Q: What does WC give for Sb_Bi in BaInBi₄ [F4̄3m] (Sb doping level: 25%) (remark: doubtful: the cells may differ in a second way, such as a distortion that only some of them made, so their differences needn't come from the stated change)?
A: The density of states within about 0.4 eV of the Fermi energy is 0.493 states/eV per atom.

Task: estimate the r2SCAN+SOC result for HfSb₂ [P4/nmm] (remark: doubtful).
Answer: density of states within about 0.4 eV of the Fermi energy 0.326 states/eV per atom

Task: estimate the GGA-PBEsol result for Ba4RhAs [P-1].
Answer: density of states within about 0.4 eV of the Fermi energy 0.716 states/eV per atom

Q: What does HSE06 hybrid DFT give for Ba5Ca [P-62m]?
A: The density of states within about 0.4 eV of the Fermi energy is 1.449 states/eV per atom.

Task: estimate the GGA-PBEsol result for SrLaAuGe [F-43m].
Answer: density of states within about 0.4 eV of the Fermi energy 0.351 states/eV per atom

Task: estimate the r2SCAN+rVV10 result for Mg_Co in Ta₂Co [I4/mcm] (substituted fraction x = 1/8).
Answer: density of states within about 0.4 eV of the Fermi energy 0.899 states/eV per atom

Task: estimate the DFT-LDA result for Y₂IrPd₃Ga₄ [P4̄m2].
Answer: density of states within about 0.4 eV of the Fermi energy 0.548 states/eV per atom

Q: What does DFT-LDA give for La₅Tl₃ [C2/c]?
A: The density of states within about 0.4 eV of the Fermi energy is 1.131 states/eV per atom.

Q: What does r2SCAN meta-GGA give for Zr₃Co₈Ni [Cm]?
A: The density of states within about 0.4 eV of the Fermi energy is 1.009 states/eV per atom, the spin polarization around the Fermi energy is -48.23 % and the max. atomic spin moment m_s is 1.762 μ_B.

Task: estimate the GGA-PBEsol result for D019 Mg₃Y.
Answer: density of states within about 0.4 eV of the Fermi energy 0.775 states/eV per atom

Q: What does r2SCAN+SOC give for BaTeSe2 [P4mm]?
A: The density of states within about 0.4 eV of the Fermi energy is 0.225 states/eV per atom.

Q: What does SOGGA give for Ta2Nb2VN5 [P-6m2]?
A: The density of states within about 0.4 eV of the Fermi energy is 0.151 states/eV per atom.

Q: What does vdW-DF2 give for a neutral Sc vacancy (4-fold site) in Sc6RuCo [I4/mmm] (32-atom cell)?
A: The density of states within about 0.4 eV of the Fermi energy is 1.263 states/eV per atom and the max. atomic spin moment m_s is 0.003 μ_B.

Task: estimate the OFR2 result for MgSc₂Al₉ [P4/mmm].
Answer: density of states within about 0.4 eV of the Fermi energy 0.374 states/eV per atom

Task: estimate the HSE03 result for Ca₂BiS [R3̄m].
Answer: density of states within about 0.4 eV of the Fermi energy 0.257 states/eV per atom

Q: What does HSEsol give for neutral V_Zn (4-fold site) in Ba₂Au₄Zn₃Ga [P4̄m2] (30-site supercell)?
A: The density of states within about 0.4 eV of the Fermi energy is 0.415 states/eV per atom.